Computed values

| Formula | Symmetry | Theory | Remark | Formation enthalpy [eV per atom] |
|---|---|---|---|---|
| Al2Sc2InYN6 | C2, #5 | rev-vdW-DF2 | doubtful: it includes the strain energy of another functional's geometry | -1.32 |
| Si3Ge3N8 | C2, #5 | GGA-PBEsol | - | -0.62 |